Crystal  System  Functional  Remark  Total IAO charge of the explicit outer hydration shell [e]
aqueous [Sn(NO3)(OH)(H2O)] complex  roughly pyramidal, with the ion at the apex, singlet, ligand bound by 2 O; ligand, in any protonation state: nitrate  ωB97M-V/SMD//B3LYP-D4 with 12 explicit outer waters  a species may have a lower form  0.05